Computed values

rev-vdW-DF2 predicts that trigonal NbSTe (P-3m1, #164) (ordered, space group P3m1, 25% unlike pairs) (remark: doubtful: it includes the strain energy of another functional's geometry) has a relative energy vs. the P-6m2 ordering with 30% heteroatomic pairs of -35.91 meV/atom.

PBE+rVV10L gives hexagonal ordered GaTe$_{0.5}$Se$_{0.5}$ (P-6m2, #187) (ordered, space group P-6m2, 35% unlike pairs) (remark: doubtful: it includes the strain energy of another functional's geometry) a relative energy vs. the P-6m2 ordering with 30% heteroatomic pairs of 0.416 meV/atom.

LAK predicts that trigonal MoSSe (P-3m1, #164) (ordered, space group P-3m1, 25% unlike pairs) (remark: doubtful: it includes the strain energy of another functional's geometry) has a relative energy vs. the P-6m2 ordering with 30% heteroatomic pairs of -2.498 meV/atom.

DFT-PBEsol gives NbSSe (P-6m2) (P-6m2 order with 5% unlike pairs) (remark: doubtful: it includes the strain energy of another functional's geometry) a relative energy vs. the P-6m2 ordering with 30% heteroatomic pairs of -2.712 meV/atom.

PET-OMat-S (machine-learned potential) gives trigonal VSeTe (P-3m1, #164) (ordered, space group P-3m1, 25% unlike pairs) (remark: doubtful: it includes the strain energy of another functional's geometry) a relative energy vs. the P-6m2 ordering with 30% heteroatomic pairs of -18.99 meV/atom.